compound & symmetry & system & method & remark & result \\
\hline
SnGeBi$_4$Te$_8$ & - & free-standing 2D crystal & PW91 & - & electron effective mass 0.10 mₑ \\
AuAg2Sb2 & Aea2 & - & GGA-PBE & doubtful: it includes the strain energy of another functional's geometry & formation energy per atom 0.16 eV per atom \\
MoHfSe4 & P4/mmm & - & PBE+rVV10L & - & electronic density of states near the Fermi level (within about 0.2 eV) 0.482 states/eV per atom; spin polarization near the Fermi level -24.98 %; largest single-site spin moment (m$_{max}$) 1.726 Bohr magnetons \\
orthorhombic SnHfS$_4$ & Imma & -0.75% equibiaxial strain in (010) & GGA-PBE & - & mean atomic volume 23.9 Å^3/atom \\
monoclinic SbGa$_3$PAs$_3$ & Pm & - & PBE+SOC & doubtful: it includes the strain energy of another functional's geometry & formation energy per atom -0.10 eV per atom \\
monoclinic SnAu$_3$Sb & P2/m & - & GGA-PBEsol & - & crystal density 12.20 g/cc; mean nearest-neighbour (NN) spacing 2.774 Å; unit-cell parameter a 5.729 Å; lattice constant b 4.642 Å; c 8.581 Å; ∠(a, c) of the conventional cell 97.40 deg \\
1T-hafnium diselenide & P$\bar{3}$m1 & -0.5% equibiaxial strain in (0001) & PET-OMat-S+D3(BJ) (machine-learned potential) & - & strain-induced change in total energy 0.520 meV/atom; mean biaxial stress (tension positive) -0.713 GPa \\
HfF2I2 & Cmmm & -0.8% uniaxial strain along [100] & PBE+D3(BJ) & - & mean atomic volume 30.7 Å^3/atom \\
Fe3PtNi8 & Pmmm & - & PET-OMat-S (machine-learned potential) & - & mean atomic volume 11.5 Å^3/atom \\
monoclinic Sb$_4$S$_3$Se$_3$ & P2$_1$/m & +1% equibiaxial strain in (001) & rSCAN & - & m$_h$* (harmonic average over directions) 0.905 mₑ \\
tetragonal TiZrCa$_2$O$_6$ & P4mm & - & GW (G0W0 from PBE) & - & theoretical bandgap energy 4.24 eV \\
tetragonal PdPt$_6$Li & P4/mmm & - & GGA-PBEsol & - & mean atomic volume 14.4 Å^3/atom \\
rhombohedral BiSbSe$_3$ & R3m & - & r2SCAN+rVV10 & - & m$_h$* (harmonic average over directions) 0.235 mₑ \\
trigonal CeOTe & P3m1 & -1.6% equibiaxial strain in (11$\bar{2}$0) & PET-OMat-S (machine-learned potential) & - & mean atomic volume 24.9 Å^3/atom \\
orthorhombic AlInAs$_2$ & Pmn2$_1$ & - & GGA-PBEsol & - & m$_h$* (harmonic average over directions) 0.126 mₑ \\
ZnO & - & sheet & GGA-PBE & - & E$_{vac}$ − E$_{CBM}$ 3.64 eV \\